DFT results

We ran DFT (PBE) on B2 cobalt monoaluminide [Pm-3m] ((110) in-plane biaxial strain of -0.5%) and found that its average volume per atom is 12 Å³/atom.